Calculated properties

## Al4Ga3InAs8 (space group C2, no. 5)
r²SCANh results
theoretical smallest direct gap: 1.744 eV

## PdIrLaSb2 (space group P4/nmm, no. 129), -3% uniaxial strain along [001]
vdW-DF-C09 results
theoretical band gap: 0.00 eV

## Y2C3N6 (space group R-3c, no. 167), +1.2% biaxial strain in the (0001) plane
PET-OMat-S (machine-learned potential) results
volume: 16.8 Å³/atom

## ordered InP0.2As0.8 (space group I-4, no. 82), at 3 GPa
PBEsol results
volume: 26.2 Å³/atom

## In2AuNi11Sc2 (space group I4/mmm, no. 139)
PBEsol results
volume: 12.8 Å³/atom

## CdAu2GeTe4 (space group Amm2, no. 38)
HSE06 results
density of states within about 0.2 eV of the Fermi level: 0.279 states/eV per atom

## HfSnS2Te2 (space group P-3m1), +2% biaxial strain in the (0001) plane
r²SCAN+D3(BJ) results
strain normal to the (0001) plane: -1.463 %

## Sn2NiU (space group P4/nmm, no. 129)
BEEF-vdW results
remark: not the ground state; doubtful
volume: 22.4 Å³/atom

## ZrB (space group Pnma), on the lattice of TiB
HSE06 results
density of states within about 0.2 eV of the Fermi level: 0.401 states/eV per atom
shear modulus (Hill average): 211.0 GPa
Young's modulus (Hill average): 534.8 GPa
Poisson's ratio (Hill average): 0.267
longitudinal speed of sound in a polycrystal: 9.050 km/s
transverse speed of sound in a polycrystal: 5.101 km/s

## Cu3Nb (space group Fm-3m, no. 225)
r2SCAN results
elastic constant C44: 101.0 GPa
Poisson's ratio (Hill average): 0.361

## Mn2LuB6 (space group Immm, no. 71)
PBEsol results
magnetic moment: 0.12 μB/atom

## Cd2MgTe3 (space group C2, no. 5)
LDA results
theoretical band gap: 0.51 eV

## Li5PO (space group P4/mmm, no. 123)
vdW-DF3-opt2 results
electron effective mass: 0.48 m_e

## C2H6Zn (space group P2_1/c, no. 14), at 1 GPa
rVV10 results
remark: doubtful
hole mass (harmonic mean over directions): 1.780 m_e

## ZnCdCa2O2S2 (space group P3m1, no. 156)
HSE06 results
theoretical band gap: 3.15 eV

## Al6RuCo5 (space group Cmmm, no. 65)
PBEsol results
volume: 11.6 Å³/atom

## SrLiP (space group P63/mmc)
HSE06 results
theoretical smallest direct gap: 2.160 eV

## Al5In2P6As (space group R3m, no. 160)
PBEsol results
onset of strong absorption (10 per μm): 2.701 eV
reflectance at 589 nm: 32.55 %
refractive index at 589 nm: 3.654
extinction coefficient at 589 nm: 0.099
refractive index at 193 nm: 1.202
extinction coefficient at 193 nm: 2.672

## NbTaSc2O8 (space group Pnc2, no. 30), at 8 GPa
r2SCAN results
electron effective mass: 1.85 m_e

## RuFeBa3O8 (space group R3m, no. 160)
LDA results
magnetic moment: 0.36 μB/atom

## Ni5CdP (space group P4/mmm), on the lattice of Ni5InP
HSE12s+SOC results
theoretical band gap: 0.00 eV

## NiPt2Fe (space group P4/mmm, no. 123)
HISS results
density of states within about 0.2 eV of the Fermi level: 0.201 states/eV per atom
spin polarisation near the Fermi level: -27.85 %
largest spin moment on one atom: 3.759 μB

## anti-CdI2-type dititanium oxide (space group P-3m1, no. 164), +1% uniaxial strain along [0001]
HSE06 results
density of states within about 0.2 eV of the Fermi level: 0.230 states/eV per atom
mean Fermi velocity: 5.997 10⁵ m/s

## PdTe2Br6 (space group P-1)
HSE06+D3(BJ) results
electron effective mass: 0.75 m_e